First-principles data

With PBEsol, we obtain for a two-dimensional structure of zirconium silicon telluride (uniaxial strain of +2% parallel to the shortest primitive vector) a uniaxial membrane stress (negative in compression) of 3.386 N/m.